H-terminated Si(110) (one H per surface Si atom), band of the Si-H stretch of SiH bonded to three Si (the higher in wavenumber of 2 such; one mode per cell) at the reacting site after the step Si-H* + SiMe3(NMe2) → Si-SiMe3* + HNMe2, 1.3 nm² cell
functional: DFT-PBEsol
remark: not checked against measurements; the product may have lower forms
IR intensity per cell with the field normal to the surface: 1.2 km/mol